Computed values

fcc platinum, Ag–vacancy pair moving on the Pt sublattice, path: the lowest for long-range travel / RPBE (remark: a rival form or path lies close; the same calculation in PBEsol missed its lab check) / activation volume for migration (positive when the barrier increases with pressure): 2.7 Å³ / lowest slope of migration energy vs. tensile biaxial strain in the (111) plane among hop orientations: -54 meV/% / rate of change of the diffusion barrier with equibiaxial tensile strain in the (111) plane, highest value over orientations: -4 meV/% / min. dE_m/dε over orientations (uniaxial stress ∥ [100], tensile ε > 0): -82 meV/% / (∂Em/∂ε)_max over orientations, uniaxial stress along [100], tension positive: 43 meV/%
freestanding (101)-oriented HfO2 thin film 8 cation layers thick, cut from the ferroelectric orthorhombic Pca2_1 phase, c-axis polarization, per 36 Å² cell: 1 extra F⁻ on the positive side, 1 extra H⁺ on the negative side / HSE06 on r2SCAN+rVV10 geometries (remark: not checked against measurements; the bare film is only metastable) / reaction energy relative to the bare film per pair of charges added to the surfaces, with uptake of HF (negative if favorable): -3.543 eV